Simulation summary

## Zn4InGaO7 [P63/mmc], -3.6% biaxial strain in the (11-20) plane, other dimensions held
PBE0 results
computed lowest direct bandgap: 3.716 eV